r2SCAN+rVV10 gives amorphous Ta52Ti48 oxide (remark: a learned potential made the glass) a harmonic phonon specific heat at 100 K of 0.154 J/g·K, a harmonic phonon specific heat at 150 K of 0.236 J/g·K, a harmonic phonon specific heat at 200 K of 0.301 J/g·K, a harmonic phonon specific heat at 250 K of 0.351 J/g·K, a harmonic phonon specific heat at 300 K of 0.388 J/g·K and a harmonic phonon specific heat at 400 K of 0.437 J/g·K. r2SCAN+rVV10 predicts that hafnium lanthanum zirconium oxynitride glass (La/(Hf+La+Zr) = 0.38, Zr/(Hf+La+Zr) = 0.09, N/(N+O) = 0.36) (remark: a learned potential made the glass) has a harmonic phonon specific heat at 500 K of 0.321 J/g·K and a harmonic phonon specific heat at 600 K of 0.330 J/g·K. r2SCAN+rVV10 gives silicon-carbon-hydrogen glass (31 at.% Si, 38 at.% C and 31 at.% H, 2.325 g/cc) (remark: a learned potential made the glass) a harmonic phonon specific heat at 100 K of 0.182 J/g·K, a harmonic phonon specific heat at 150 K of 0.360 J/g·K, a harmonic phonon specific heat at 200 K of 0.539 J/g·K, a harmonic phonon specific heat at 250 K of 0.706 J/g·K, a harmonic phonon specific heat at 300 K of 0.853 J/g·K and a harmonic phonon specific heat at 400 K of 1.08 J/g·K. r2SCAN+rVV10 gives (SiO2)0.588(La2O3)0.176(HfO2)0.235 glass (remark: a learned potential made the glass) a harmonic phonon specific heat at 100 K of 0.175 J/g·K, a harmonic phonon specific heat at 150 K of 0.255 J/g·K, a harmonic phonon specific heat at 200 K of 0.318 J/g·K, a harmonic phonon specific heat at 250 K of 0.367 J/g·K, a harmonic phonon specific heat at 300 K of 0.406 J/g·K and a harmonic phonon specific heat at 400 K of 0.461 J/g·K.